formula & symmetry & observed & method & modulus of rigidity [GPa] & Young's modulus E [GPa] \\
\hline
BiSc4Te3 & I4/mmm & - & GGA-PBEsol & 33 & 86 \\
NbCoSi & Pnma & - & r²SCAN & 141 & 353 \\
BaLaTe$_4$ & C2/m & - & r2SCAN+rVV10 & 19 & 48 \\
VRh$_4$Pt$_4$ & I4/mmm & - & r²SCAN & 134 & 346 \\
Na2U2O7 & C2/m & - & r²SCAN & 39 & 98 \\
Ti5In2O2 & Imma & - & r²SCAN & 56 & 145 \\
cadmium dolomite (MgCd(CO$_3$)$_2$) & - & - & r2SCAN+rVV10 & 53 & 139 \\
BeZnSn$_2$As$_4$ & I$\bar{4}$ & - & r²SCAN & 41 & 101 \\
Hf$_3$ZrO & C2/m & - & r²SCAN & 77 & 196 \\
BaNdMn2O5 & P4/mmm & - & r²SCAN & 78 & 196 \\
Bi3SbSe6 & P21/m & - & r2SCAN+rVV10 & 10 & 28 \\
orthorhombic gadolinium nickelate & - & - & r2SCAN+U & 82 & 215 \\
ZnSc$_4$N$_3$ & P6$_3$/mmc & - & r²SCAN & 75 & 191 \\
CsMg$_4$P$_3$ & P4/mmm & - & r2SCAN+rVV10 & 24 & 59 \\
La4Se7S & P1 & - & r2SCAN+rVV10 & 39 & 98 \\
CdTi$_4$N$_3$ & P6$_3$/mmc & - & r²SCAN & 113 & 284 \\
Sr23Hf4OsO32 & Cmmm & - & r²SCAN & 58 & 145 \\
CaSn(BO$_3$)$_2$ & R$\bar{3}$ & - & r2SCAN+U & 64 & 165 \\
TlTi4S8 & R-3m & - & r²SCAN & 19 & 48 \\
CeAgCd & P6$_3$/mmc & - & r²SCAN & 29 & 73 \\
Se & R-3 & Se (amorphous): shear modulus = 3.69 GPa (derived from measured elastic constants), Young's modulus = 9.86 GPa (ultrasonic sound velocity) & r2SCAN+rVV10 & 10 & 25 \\
BiInTa$_2$O$_8$ & P2/c & - & r²SCAN & 67 & 177 \\
Ag$_2$CrF$_8$ & P$\bar{1}$ & - & r²SCAN & 19 & 51 \\
Hf3ZrC2 & R-3m & - & r2SCAN+rVV10 & 80 & 204 \\